Simulation summary

Q: What does PBEsol give for neutral V_Pt in BaPt2As2 (space group I4/mmm) (25-atom supercell, referenced to the pure elements)?
A: The formation energy is 1.4 eV.

Q: What does r²SCAN give for Al_Ti in titanium monosulphide (space group P-6m2) (1 of 18 replaced)?
A: The DOS near EF (about ±0.4 eV) is 0.328 states/eV per atom.

Task: estimate the r²SCAN result for P_Te (next to 3 Re) in TaRe3S4Te4 (space group R3m) (1 of 16 replaced).
Answer: DOS near EF (about ±0.4 eV) 0.382 states/eV per atom

Task: estimate the PBEsol result for SrCd2PbTe4 (space group P2/m).
Answer: volume 31 Å³/atom

Task: estimate the HSEsol result for ZnHfO3 (space group R-3).
Answer: electron effective mass 0.40 m0

Q: What does r²SCAN give for Fr4TlBr5 (space group I4)?
A: The volume is 49 Å³/atom.

Task: estimate the PBEsol result for B_Sn in cubic barium metastannate (space group Pm-3m) (1 of 8 replaced).
Answer: total magnetic moment per cell 1 μ_B and maximum spin magnetic moment on a single atom 0.194 μ_B

Q: What does LDA give for the (100) RuIr5 surface (space group Cmmm) (3.8 Å thick film)?
A: The vacuum work function is 5.3 eV.

Task: estimate the vdW-DF-cx result for the (101) RhCu4Zn5 surface (space group P4/mmm) (5.8 Å thick film).
Answer: vacuum work function 4.0 eV

Q: What does PBEsol give for Sc2PAs (space group R-3m)?
A: The DOS near EF (about ±0.4 eV) is 0.153 states/eV per atom.

Q: What does r²SCAN+rVV10 give for Al substituting for Si in TiRuSi (space group Pnma) (1 in 8) (remark: doubtful: it includes the strain energy of another functional's geometry)?
A: The substitution energy E_sub is 1.3 eV.

Task: estimate the HSE06 result for neutral V_In in Ti3InO (space group Cmcm) (30-atom supercell, referenced to the pure elements) (remark: doubtful: it includes the strain energy of another functional's geometry).
Answer: formation energy 2.6 eV

Q: What does r²SCAN give for AlInB4SbAs5 (space group Cm) (remark: doubtful: the cell and its end members may not have kept one structure)?
A: The Al2B4SbAs5–In2B4SbAs5 mixing energy (Cm endmembers as reference) is 21.21 meV per atom.

Task: estimate the WC result for the (100) Ti3Ga surface (space group Pmmn) (6.9 Å thick film).
Answer: computed band gap 0.0 eV

Q: What does PBEsol give for Cd4ZnS5 (space group I-4) (remark: doubtful)?
A: The static dielectric constant ε0 is 10.

Task: estimate the PBEsol result for neutral V_Ta in Ta2CrS6 (space group C2/m) (supercell of 36 atoms) (remark: doubtful: the average over energy may be far from the value at the Fermi level itself, and can even change the other way).
Answer: DOS near EF (about ±0.4 eV) 0.216 states/eV per atom and spin polarisation near the Fermi level 42.07 %

Task: estimate the HSE03 result for the (100) CoNi surface (space group Pnma) (8.5 Å thick film).
Answer: DOS near EF (about ±0.2 eV) 0.357 states/eV per atom, spin polarisation near the Fermi level -26.63 % and maximum spin magnetic moment on a single atom 2.229 μ_B

Task: estimate the r²SCAN+rVV10 result for the (100) NaLiTe surface (space group P4/nmm) (6.7 Å thick film).
Answer: E_surf 0.5 J/m²

Task: estimate the r²SCAN result for a neutral Cu vacancy in KH3Cu2Se2O10 (space group C2/m) (36-atom cell).
Answer: total magnetic moment per cell 1 μ_B and maximum spin magnetic moment on a single atom 0.745 μ_B

Task: estimate the HSEsol result for Ga substituting for V in D022 VAl3 (space group I4/mmm) (1 in 9).
Answer: DOS near EF (about ±0.4 eV) 0.230 states/eV per atom

Task: estimate the PBEsol result for the (001) CaAuIn2 surface (space group Cmcm) (11.3 Å thick film).
Answer: DOS near EF (about ±0.2 eV) 0.641 states/eV per atom

Task: estimate the MACE-MPA-0 (machine-learned potential) result for TiNb3 (space group P4/mmm).
Answer: enthalpy of formation 0.0 eV/atom

Task: estimate the PBEsol result for Sc4GaC2Sb (space group P-6m2).
Answer: computed band gap 0.0 eV

Task: estimate the PBEsol result for the (101) RhAuIn4 surface (space group P4/mmm) (7.4 Å thick film).
Answer: E_surf 0.8 J/m²